DFT results

compound & symmetry & case & theory & remark & result \\
\hline
SiCl$_{3}$CH$_{3}$/Ru(0001) & - & - & detailed balance with unit sticking on optB88-vdW//rev-vdW-DF2 & the same calculation in rev-vdW-DF2 missed its lab check on binding energies & base-10 logarithm of the desorption rate constant in s⁻¹ at 200 °C 9.2; base-10 logarithm of the desorption rate constant in s⁻¹ at 300 °C 10.3; base-10 logarithm of the desorption rate constant in s⁻¹ at 400 °C 11.1 \\
bare Cu(111) surface & - & reaction MoCl5 → MoCl4* + Cl* at a full inhibitor layer of acetylacetone (enol) (bound by Hacac → C5H7O2* + ½ H2; 2.7 per nm²), less one molecule per cell,, A = 1.48 nm², P = 10 Pa & transition-state theory on optB88-vdW//r2SCAN+rVV10 & not checked against measurements; an unconfirmed saddle; with estimated vibrations & Arrhenius activation energy of the reaction from the adsorbed state at 400 °C 0.38 eV; decadic logarithm of the rate coefficient in s⁻¹ for reaction out of the adsorbed state at 400 °C 10.4; common logarithm of the rate coefficient for the reverse process (per second) at 400 °C 10.4; log10 of the site-normalised forward rate (s⁻¹) at 400 °C, reverse step neglected 4.1 \\
ZrO$_{2}$:Ge (Pca2₁, Ge on 6.25% of cation sites) & - & film orientation (001), -2% biaxial strain, Zr$_{30}$Ge$_{2}$O$_{64}$ simulation cell, one quasi-random structure & r²SCAN & not checked against measurements & mean static dielectric constant at fixed strain 25.3; static dielectric constant perpendicular to the film plane at constant strain 30.4; ε$_{∞}$ (mean) 4.99; ε$_{11}$^S (static, a = long axis) 19.8; static dielectric tensor component ε$_{22}$ at constant strain 25.8; static dielectric constant along the polar c axis at fixed strain 30.4 \\
amorphous InGaO_x (In/Ga = 1/2) & - & Ga atom (bonded to 4 O; 2.10 Å from the defect) at an O vacancy (charge +2; the missing O was bonded to 4 Ga; nearest metals Ga at 2.1 Å, Ga at 2.1 Å, Ga at 2.1 Å, Ga at 2.2 Å and Ga at 3.3 Å) & LAK on r2SCAN geometries & such values missed their lab check; a learned potential made the glass; the sign means little, as η is near 1 & ⁷¹Ga quadrupole coupling constant (C_Q) 37.8 MHz \\
SiN* + * → N* + Si* on Si-terminated tetragonal MoSi$_{2}$(112), with * a surface site & - & - & rev-vdW-DF2 & this method missed its lab check; the surface itself rearranges; the saddle has no imaginary mode on a rigid slab & transition-state energy relative to the adsorbed reactant 0.56 eV \\
an extra Al atom in amorphous Nb2O5 & - & Fermi level at mid-gap & DD-PBE0 on r2SCAN geometries & not checked against measurements; a learned potential made the glass & minimum-energy charge state q 3 e \\
gaseous PdF2⁺ & - & quartet, cation of: palladium difluoride & B2GP-PLYP-D3(BJ)//ωB97X-D3(BJ) & a ground state's spin is unsure & electronic energy difference E(doublet) − E(quartet) 0.14 eV \\
InGaZnO$_{4}$ (amorphous, low density, 5.24 g/cm³) & - & O atom (bonded to 1 In and 3 Zn; 3.28 Å from the defect) at interstitial H (charge -1; as a hydroxyl; nearest metals Zn at 2.7 Å, In at 2.8 Å, Ga at 2.8 Å, In at 3.0 Å and Zn at 3.1 Å) & LAK on r2SCAN geometries & such values missed their lab check; a learned potential made the glass; metals trap two of the electrons, and in HSE06 such forms are almost never as stable as charge +1; includes a lasting rearrangement of the glass & C_Q (e²qQ/h) of ¹⁷O 1.93 MHz \\
amorphous HfO$_{2}$ surface with an OH density of 6.7 nm⁻² & - & reaction [C2H5S]* + HfCp(NMe2)3 → NMe2* + [C2H5S]Hf(C5H5)(NMe2)2 (HfCp(NMe2)3 = (cyclopentadienyl)tris(dimethylamido)hafnium) at a full inhibitor layer of ethanethiol (bound by EtSH + OH* → C2H5S* + H2O; 3.3 per nm²), A = 1.19 nm², P = 10 Pa & transition-state theory on HSE06-D3(BJ)//r2SCAN+rVV10 & not checked against measurements; an unconfirmed saddle; one patch of a glass that a learned potential made; with estimated vibrations & decadic logarithm of the rate coefficient in s⁻¹ for reaction out of the adsorbed state at 250 °C -2.3 \\
gaseous W(CO)5 & - & name: pentacarbonyltungsten & binary-encounter-Bethe (BEB) theory on Hartree-Fock orbitals with an ωB97M-V threshold & not checked against measurements; its ionization threshold is unsure; Hartree-Fock's electronic state may differ from DFT's & total ionisation cross section σ$_{ion}$ for 70 eV electrons 18.2 Å²; total ionisation cross section σ$_{ion}$ for 100 eV electrons 18.4 Å²; total ionisation cross section σ$_{ion}$ for 200 eV electrons 15.5 Å²; total ionisation cross section σ$_{ion}$ for 500 eV electrons 9.55 Å²; total ionisation cross section σ$_{ion}$ for 1000 eV electrons 5.92 Å² \\
NH$_{2}$/NH$_{3}$-terminated AlN(0001) (75%/25% of top-layer Al sites) after N-H* + MoO$_{2}$Cl$_{2}$ → N-MoO$_{2}$Cl* + HCl & - & H2 adsorbed, 1.00 nm² surface unit cell & r2SCAN+rVV10 & the polar slab has an unscreened field; the precursor's own reaction is doubtful; the reference surface relaxed to a lower form & interatomic distance of the closest molecule–surface hydrogen–hydrogen pair 2.38 Å; Bader charge of the adsorbate 0.00 e \\
scandium-doped wurtzite GaN (25% of cation sites) & - & zero stress, single Ga$_{36}$Sc$_{12}$N$_{48}$ SQS, homogeneous polarization switching via the nonpolar h-BN-like phase & PBEsol & not checked against measurements & transition-state energy for polarization switching, relative to the initial polar state 248.3 meV per formula unit; ΔE(reversed − initial), same dopant site occupancy 1.7 meV per formula unit \\
H$_{2}$S on α-cristobalite SiO$_{2}$(101) with 4.9 single silanols per nm² & - & molecularly adsorbed at 0.61 per nm² & HSE06-D3//r2SCAN+rVV10 & the same calculation in r2SCAN+rVV10 missed its lab check & E$_{ad}$ (negative values indicate attraction to the surface) -0.45 eV \\
cubic TiN (titanium mononitride) & Fm$\bar{3}$m, cubic & vacancy-mediated migration of iron, substituting for Ti, as a complex with a vacant Ti site & PBEsol on r2SCAN geometries & - & magnetic moment of Fe in the lowest-energy state 2.80 Bohr magnetons \\
Hf0.5Zr0.5O2/SiO2 on Si(001) & - & model's only O atom bonded to three Zr in the amorphous Hf0.5Zr0.5O2 in a stack & PBEsol on HSE06 geometries & atoms' shifts narrowly missed their lab check; one small model of the interface; includes this model's interface dipole & initial-state O 1s binding-energy shift (relative to the mean line inside the amorphous SiO2 on the channel's upper face) 0.02 eV \\
aqueous conversion of [WO2(C2H4NO2)(OH)(H2O)] (distorted octahedral, singlet, ligand bound by 1 O on N and 1 carbonyl O, protonated at amide N) to [WO2(C2H4NO2)(OH)] (trigonal bipyramidal, singlet, ligand bound by 1 O on N and 1 carbonyl O, protonated at amide N) & - & balanced by liquid water; ligand, in any protonation state: acetohydroxamate & ωB97M-V/SMD//B3LYP-D4 with no outer waters & not checked against measurements & standard Gibbs energy change at 25 °C 8.4 kJ mol⁻¹ \\
HCl adsorbed on bare hexagonal La2O3(0001) & - & coverage 0.83 per nm², intact & r2SCAN+rVV10 & at best metastable, as a reacted form is lower in r2SCAN+rVV10 & net charge of the adsorbed species by Bader partitioning 0.00 e; adsorption-induced change in vacuum level, ΔE$_{vac}$ -0.25 eV \\
free-standing monolayer 1H-MoS$_{2}$ with one Nb_Mo substitutional defect and one adsorbed Ru atom & - & - & RPBE on r2SCAN+rVV10 geometries & not checked against measurements; assumes that the spin changes freely & penetration barrier through the sheet from the landing site 3.49 eV \\
pair of neutral Li and Co atoms in vacuum & - & lowest electronic state found, unrestricted calculation & scalar-relativistic r2SCAN & - & ⟨S**2⟩ at r = 0.3 Å 0.00; ⟨S**2⟩ at r = 0.35 Å 0.00; ⟨S**2⟩ at r = 0.4 Å 0.00; ⟨S**2⟩ at r = 0.45 Å 0.00; ⟨S**2⟩ at r = 0.5 Å 0.00; ⟨S**2⟩ at r = 0.6 Å 0.00 \\
bare Ge(001)-2×1 surface & - & reaction AsH3(g) → AsH2* + H* (dissociative adsorption; AsH2 goes to the Si atom and H to the Ge atom) at the two atoms of one dimer (bare Ge and bare Si), surface cell area 2.56 nm² & r2SCAN+rVV10 & - & zero-point vibrational energy (ZPVE) correction to the barrier height, measured from the adsorbed state -0.09 eV; zero-point energy correction to the transition-state energy relative to the separated reactants -0.02 eV; ZPE contribution to the adsorption energy of the precursor state before reaction 0.07 eV; difference in zero-point energy between the product and the separated reactants (product minus reactants) 0.05 eV \\
reaction Mo(Cp)* → Mo(cyclo[CCHCHCHCH])* + H* on Mo(321) & - & - & r2SCAN+rVV10//rev-vdW-DF2 & this method puts whole depositions too far uphill & surface reaction energy ΔE, each adsorbate in its own cell -0.58 eV \\
hydroxylated monoclinic ZrO2(-111), with 4.5 bridging OH per nm² & - & reaction O-H* + Ru(EtCp)(NC4H4) → O-Ru(NC4H4)* + EtCpH (Ru(EtCp)(NC4H4) = (ethylcyclopentadienyl)(pyrrolyl)ruthenium), 1.33 nm² cell & ωB97M-V//r2SCAN+rVV10 & r2SCAN+rVV10 missed its lab check on barriers; a higher saddle may lie on the way & E$_{a}$ from the adsorbed state 2.64 eV; transition-state energy relative to the separated reactants 0.84 eV \\
NiAl & Pm-3m & in uniaxial strain normal to (100), lateral lattice held & r²SCAN & run without spin, though a magnetic state lies lower at the highest stress & strain energy at 1.2% tensile strain 1.2 meV atom⁻¹; strain energy at 3% tensile strain 7.0 meV atom⁻¹; strain energy at 6% tensile strain 26.1 meV atom⁻¹; strain energy at 9% tensile strain 55.1 meV atom⁻¹; strain energy at 12% tensile strain 91.9 meV atom⁻¹; strain energy at 15% tensile strain 135.4 meV atom⁻¹ \\
InSe monolayer, free-standing, with one top-side Se point vacancy and one Mg atom & - & adsorbed state reached from the upper face, periodic substrate layer of 63 atoms & r2SCAN+rVV10 & - & top filled electronic level, measured from the vacuum level on the side where the atom sits -5.19 eV; lowest unoccupied eigenvalue aligned to the electrostatic vacuum potential on the atom's side -3.97 eV \\
yttrium-doped wurtzite Al$_{0.83}$Sc$_{0.17}$N (16.7% of cation sites) & - & zero stress, single Al$_{32}$Sc$_{8}$Y$_{8}$N$_{48}$ SQS, homogeneous polarization switching via the nonpolar h-BN-like phase & r2SCAN+rVV10 & this method missed its lab check; real films switch at far lower fields & intrinsic switching field from the maximum slope of the energy path, forward 18.2 MV/cm; homogeneous-switching coercive field from the path's steepest slope, backward 20.6 MV/cm \\
aqueous half-reaction [Fe(CN)3(H2O)3] + e⁻ ⇌ [Fe(CN)3(H2O)3]⁻ & - & ligand, in any protonation state: cyanide & PBE0-D3(BJ)/SMD//B3LYP-D4 with 12 explicit outer waters & the method's mean absolute error on like measurements is 0.19 V; a species may have a lower form & standard reduction potential vs. SHE 0.68 V \\
tetragonal W$_{5}$Si$_{3}$ (pentatungsten trisilicide) & I4/mcm, tetragonal & chemical (antisite) disorder, chemical long-range order 0.76 on a scale from 0 for random to 1 for ordered, stationary atoms, mean over directions & LDA + Kubo-Greenwood on PBEsol geometries & not checked against measurements; spin-orbit coupling, which is left out, would probably raise it & residual electrical resistivity 146 μΩ cm \\
ZnO (zinc(II) oxide) & - & ($\mathrm{N_{O}}$–$\mathrm{N_{O}}$) defect complex, ground-state configuration in each charge state & DD-r2SCAN & the pair may not be bound; not checked against measurements & trace of the relaxation volume tensor for q = -2, E$_{F}$ at the VBM 2.2 Å^3; trace of the relaxation volume tensor for q = -2, E$_{F}$ at the CBM -2.7 Å^3; change in formation energy per unit tensile biaxial strain in the (001) plane for charge state -2 with the Fermi level at the valence band maximum -10 meV/%; lowest slope of formation energy vs. tensile strain among defect orientations, uniaxial stress along [100], charge -2, Fermi level at the valence band maximum -10 meV/%; maximum strain derivative of the defect formation energy over orientations, uniaxial tension along [100], charge state -2, Fermi level at the VBM 1 meV/% \\
2H-MoSe$_{2}$ (space group P63/mmc) doped with 2.0×10²¹ cm⁻³ bromine occupying 6.25% of the selenium sites & - & bulk layered phase, periodic dopants (q = 0), cell fixed to the undoped r2SCAN+rVV10 lattice & r2SCAN+rVV10 & not checked against measurements; rough, as the carriers share unlike valleys & mean linear strain ε$_{lin}$ if the fixed-cell constraint were released 0.068 %; strain along the c axis if the cell were allowed to relax -0.035 %; lattice strain ε$_{⊥c}$ for an unconstrained cell 0.120 %; Δa/a per unit doping concentration 0.34 Å^3; computed band gap change due to dopant-induced lattice strain alone -0.004 eV \\
amorphous solid IrAl & - & melt-quenched, static structure & LDA + Kubo-Greenwood on PBEsol geometries & the same calculation in r2SCAN missed its lab check on glasses; a learned potential made the glass & residual electrical resistivity 199 μΩ cm \\
gaseous MoCpH(CO)2 & - & name: dicarbonyl(cyclopentadienyl)hydridomolybdenum & r2SCAN-D4//ωB97X-D3(BJ) & a ground state's spin is unsure & triplet energy relative to the singlet (without ZPE) 0.19 eV \\
amorphous mixed oxide of indium, gallium and zinc in the atomic proportions 1:1:4 & - & O atom (bonded to 1 In, 2 Ga and 1 Zn; 2.97 Å from the defect) at an O vacancy (charge +2; the missing O was bonded to 1 In and 3 Zn; nearest metals In at 1.6 Å, Zn at 2.5 Å, Zn at 2.5 Å, Zn at 2.7 Å and Ga at 3.0 Å) & LAK on r2SCAN geometries & such values missed their lab check; a learned potential made the glass; the sign means little, as η is near 1 & C_Q (e²qQ/h) of ¹⁷O -2.14 MHz \\